DFT-r2SCAN run on Cr2Mn4GeSiC2 (I-42m, no. 121) finished: ΔH_f = -0.1 eV per atom
r2SCAN+U run on Cu2MnTiO6 (Ibca, no. 73) finished: ΔH_f = -1.8 eV per atom
r2SCAN+rVV10 run on Si2CO6 (I4/m) finished: density = 2.23 g/cm3, energy relative to the most stable decomposition products = 28 meV/atom, cohesive energy (E_coh) = 6.30 eV per atom
DFT-r2SCAN run on Cr2GeB (10-11) (P63/mmc, no. 194) finished: surface energy per unit area = 1.8 J/m^2